Computed values

When the tetragonal Ti2TaNbC4 (110) surface (No. 99) (6.6 Å thin film) is calculated with r²SCAN, the surface energy is 1.66 J/m².